Fe3Al3Si2 (iron aluminum silicide) in P-1, (10-1)-oriented surface; RPBE (remark: on (10−1), N next to Al, H to Fe); activation barrier E_a for dissociating gaseous NH3 on the surface, calculated with the RPBE functional: 0.01 eV; dissociation barrier of adsorbed NH3 (RPBE): 0.84 eV; RPBE energy of the NH3 dissociation transition state relative to the gas-phase molecule and clean surface: 0.01 eV; RPBE dissociative adsorption energy of NH3 (adjacent fragments): -1.07 eV
Ti5CN4 in R-3m, (10-110)-oriented surface; RPBE (remark: on (1 0 −1 10), N next to Ti, H to N and Ti); activation barrier E_a for dissociating gaseous NH3 on the surface, calculated with the RPBE functional: 0.69 eV; dissociation barrier of adsorbed NH3 (RPBE): 1.04 eV; RPBE energy of the NH3 dissociation transition state relative to the gas-phase molecule and clean surface: 0.69 eV
Ti6CN5 in C2/m, (131)-oriented surface; RPBE (remark: on (131), N next to Ti, H to N and Ti); activation barrier E_a for dissociating gaseous NH3 on the surface, calculated with the RPBE functional: 0.61 eV; dissociation barrier of adsorbed NH3 (RPBE): 0.96 eV; RPBE energy of the NH3 dissociation transition state relative to the gas-phase molecule and clean surface: 0.61 eV
Ca2ZnGa in Pmc21, (011) surface; RPBE (remark: on the second side of (011), N next to Ca, H to Ca and Ga); activation barrier E_a for dissociating gaseous NH3 on the surface, calculated with the RPBE functional: 0.27 eV; dissociation barrier of adsorbed NH3 (RPBE): 0.91 eV; RPBE energy of the NH3 dissociation transition state relative to the gas-phase molecule and clean surface: 0.27 eV; RPBE dissociative adsorption energy of NH3 (adjacent fragments): -1.07 eV
Er-Sc-Bi compound ErScBi2 in P-3m1, (10-10)-oriented surface; RPBE (remark: on (10−10), N next to Er and Sc, H to Bi and Sc); activation barrier E_a for dissociating gaseous NH3 on the surface, calculated with the RPBE functional: 0.28 eV; dissociation barrier of adsorbed NH3 (RPBE): 1.18 eV; RPBE energy of the NH3 dissociation transition state relative to the gas-phase molecule and clean surface: 0.28 eV
Ba4GeO3 in P2_1/m, (101)-oriented surface; RPBE (remark: on (101), with the saddle 0.11 eV below the gas); activation barrier E_a for dissociating gaseous NH3 on the surface, calculated with the RPBE functional: 0.00 eV
CoB (cobalt boride) in Pnma, (210)-oriented surface; RPBE (remark: on (210), N next to B and Co, H to Co); activation barrier E_a for dissociating gaseous NH3 on the surface, calculated with the RPBE functional: 0.62 eV; dissociation barrier of adsorbed NH3 (RPBE): 1.28 eV; RPBE energy of the NH3 dissociation transition state relative to the gas-phase molecule and clean surface: 0.62 eV